Computed values

r2SCAN+rVV10 predicts that Ba2Y3Se6 [C2/m] has an interband imaginary permittivity ε″ at 3 eV of 0.54 and an interband imaginary permittivity ε″ at 5 eV of 5.5. r2SCAN meta-GGA gives Y4RhIn [F-43m] an interband imaginary permittivity ε″ at 3 eV of 11 and an interband imaginary permittivity ε″ at 5 eV of 6.6. r2SCAN+rVV10 predicts that Mg7Bi5 [C2/m] has an interband imaginary permittivity ε″ at 0.5 eV of 3.6, an interband imaginary permittivity ε″ at 0.75 eV of 3.0, an interband imaginary permittivity ε″ at 1 eV of 2.6, an interband imaginary permittivity ε″ at 1.25 eV of 3.3, an interband imaginary permittivity ε″ at 1.5 eV of 5.1 and an interband imaginary permittivity ε″ at 2 eV of 8.7. r2SCAN meta-GGA predicts that Y2Ni3P4 [P-4m2] has an interband imaginary permittivity ε″ at 0.5 eV of 24, an interband imaginary permittivity ε″ at 0.75 eV of 25, an interband imaginary permittivity ε″ at 1 eV of 26, an interband imaginary permittivity ε″ at 1.25 eV of 24, an interband imaginary permittivity ε″ at 1.5 eV of 18 and an interband imaginary permittivity ε″ at 2 eV of 14. r2SCAN meta-GGA gives Zr3Fe3CuGe2 [P-62m] an interband imaginary permittivity ε″ at 3 eV of 14 and an interband imaginary permittivity ε″ at 5 eV of 9.5. r2SCAN meta-GGA predicts that Pt2Cu5Ge [Pbam] has an interband imaginary permittivity ε″ at 3 eV of 11 and an interband imaginary permittivity ε″ at 5 eV of 5.8. r2SCAN meta-GGA predicts that BiO2 [I4/m] has an interband imaginary permittivity ε″ at 3 eV of 1.3 and an interband imaginary permittivity ε″ at 5 eV of 2.5. r2SCAN meta-GGA predicts that MgZn3Al2 [C2/c] has an interband imaginary permittivity ε″ at 3 eV of 8.0 and an interband imaginary permittivity ε″ at 5 eV of 1.3. r2SCAN meta-GGA gives YPd2B [P6222] an interband imaginary permittivity ε″ at 3 eV of 9.9 and an interband imaginary permittivity ε″ at 5 eV of 7.9. r2SCAN meta-GGA predicts that La2MgRh3Si4 [P-4m2] has an interband imaginary permittivity ε″ at 0.5 eV of 73, an interband imaginary permittivity ε″ at 0.75 eV of 48, an interband imaginary permittivity ε″ at 1 eV of 31, an interband imaginary permittivity ε″ at 1.25 eV of 27, an interband imaginary permittivity ε″ at 1.5 eV of 16 and an interband imaginary permittivity ε″ at 2 eV of 13. r2SCAN meta-GGA predicts that ScZr2InC [P4/mmm] has an interband imaginary permittivity ε″ at 0.5 eV of 1.4, an interband imaginary permittivity ε″ at 0.75 eV of 4.0, an interband imaginary permittivity ε″ at 1 eV of 7.5, an interband imaginary permittivity ε″ at 1.25 eV of 11, an interband imaginary permittivity ε″ at 1.5 eV of 11 and an interband imaginary permittivity ε″ at 2 eV of 17. r2SCAN meta-GGA gives La2NS [R-3m] an interband imaginary permittivity ε″ at 0.5 eV of 10, an interband imaginary permittivity ε″ at 0.75 eV of 22, an interband imaginary permittivity ε″ at 1 eV of 8.1, an interband imaginary permittivity ε″ at 1.25 eV of 3.9, an interband imaginary permittivity ε″ at 1.5 eV of 2.0 and an interband imaginary permittivity ε″ at 2 eV of 0.83. r2SCAN meta-GGA predicts that LaRuGe [I4/mmm] has an interband imaginary permittivity ε″ at 0.5 eV of 22, an interband imaginary permittivity ε″ at 0.75 eV of 17, an interband imaginary permittivity ε″ at 1 eV of 14, an interband imaginary permittivity ε″ at 1.25 eV of 22, an interband imaginary permittivity ε″ at 1.5 eV of 22 and an interband imaginary permittivity ε″ at 2 eV of 23. r2SCAN meta-GGA gives SrMgAu2 [Pnma] an interband imaginary permittivity ε″ at 3 eV of 6.3 and an interband imaginary permittivity ε″ at 5 eV of 3.8. r2SCAN meta-GGA gives Hf2GaSb3 [P-4m2] an interband imaginary permittivity ε″ at 0.5 eV of 26, an interband imaginary permittivity ε″ at 0.75 eV of 23, an interband imaginary permittivity ε″ at 1 eV of 23, an interband imaginary permittivity ε″ at 1.25 eV of 19, an interband imaginary permittivity ε″ at 1.5 eV of 13 and an interband imaginary permittivity ε″ at 2 eV of 15. r2SCAN meta-GGA gives WC-type VN an interband imaginary permittivity ε″ at 0.5 eV of 12, an interband imaginary permittivity ε″ at 0.75 eV of 10, an interband imaginary permittivity ε″ at 1 eV of 11, an interband imaginary permittivity ε″ at 1.25 eV of 12, an interband imaginary permittivity ε″ at 1.5 eV of 15 and an interband imaginary permittivity ε″ at 2 eV of 18. r2SCAN meta-GGA predicts that LaPd2Au [P4/mmm] has an interband imaginary permittivity ε″ at 3 eV of 15 and an interband imaginary permittivity ε″ at 5 eV of 8.8. r2SCAN meta-GGA gives Sc3Zr3RuBi2 [P-62m] an interband imaginary permittivity ε″ at 3 eV of 17 and an interband imaginary permittivity ε″ at 5 eV of 8.8. r2SCAN meta-GGA predicts that CaY2Cu2AgIn3 [Amm2] has an interband imaginary permittivity ε″ at 3 eV of 14 and an interband imaginary permittivity ε″ at 5 eV of 5.0. r2SCAN meta-GGA predicts that Sc3IrZn8 [R3m] has an interband imaginary permittivity ε″ at 0.5 eV of 77, an interband imaginary permittivity ε″ at 0.75 eV of 52, an interband imaginary permittivity ε″ at 1 eV of 32, an interband imaginary permittivity ε″ at 1.25 eV of 31, an interband imaginary permittivity ε″ at 1.5 eV of 28 and an interband imaginary permittivity ε″ at 2 eV of 20. r2SCAN meta-GGA predicts that AuSi2As4 [I-42m] has an interband imaginary permittivity ε″ at 3 eV of 11 and an interband imaginary permittivity ε″ at 5 eV of 13. r2SCAN meta-GGA gives Y2Au7Al12 [P-3] an interband imaginary permittivity ε″ at 3 eV of 16 and an interband imaginary permittivity ε″ at 5 eV of 5.5. r2SCAN meta-GGA predicts that Cu2RhSn [P4/mmm] has an interband imaginary permittivity ε″ at 3 eV of 12 and an interband imaginary permittivity ε″ at 5 eV of 8.4. r2SCAN+rVV10 predicts that La2AgSb [P4/mmm] has an interband imaginary permittivity ε″ at 3 eV of 12 and an interband imaginary permittivity ε″ at 5 eV of 7.3. r2SCAN meta-GGA predicts that Zr4AuGa [P4/mcc] has an interband imaginary permittivity ε″ at 0.5 eV of 99, an interband imaginary permittivity ε″ at 0.75 eV of 52, an interband imaginary permittivity ε″ at 1 eV of 36, an interband imaginary permittivity ε″ at 1.25 eV of 25, an interband imaginary permittivity ε″ at 1.5 eV of 21 and an interband imaginary permittivity ε″ at 2 eV of 20. r2SCAN+rVV10 gives BaAgZnSb2 [I-4m2] an interband imaginary permittivity ε″ at 3 eV of 19 and an interband imaginary permittivity ε″ at 5 eV of 7.2. r2SCAN meta-GGA predicts that Ca2Ir3AgSn4 [P-4m2] has an interband imaginary permittivity ε″ at 3 eV of 7.4 and an interband imaginary permittivity ε″ at 5 eV of 6.5. r2SCAN meta-GGA predicts that RhPt2Cu8 [C2/m] has an interband imaginary permittivity ε″ at 3 eV of 11 and an interband imaginary permittivity ε″ at 5 eV of 5.2. r2SCAN meta-GGA gives Au5Al4 [Immm] an interband imaginary permittivity ε″ at 0.5 eV of 72, an interband imaginary permittivity ε″ at 0.75 eV of 53, an interband imaginary permittivity ε″ at 1 eV of 49, an interband imaginary permittivity ε″ at 1.25 eV of 46, an interband imaginary permittivity ε″ at 1.5 eV of 44 and an interband imaginary permittivity ε″ at 2 eV of 29. r2SCAN meta-GGA gives La2Ag5Zn5 [Pmmm] an interband imaginary permittivity ε″ at 3 eV of 7.5 and an interband imaginary permittivity ε″ at 5 eV of 6.1. r2SCAN meta-GGA predicts that ScMg3Rh4 [R-3m] has an interband imaginary permittivity ε″ at 3 eV of 9.2 and an interband imaginary permittivity ε″ at 5 eV of 7.5. r2SCAN meta-GGA predicts that TiV4Cr [P4/mmm] has an interband imaginary permittivity ε″ at 0.5 eV of 64, an interband imaginary permittivity ε″ at 0.75 eV of 44, an interband imaginary permittivity ε″ at 1 eV of 43, an interband imaginary permittivity ε″ at 1.25 eV of 35, an interband imaginary permittivity ε″ at 1.5 eV of 28 and an interband imaginary permittivity ε″ at 2 eV of 22.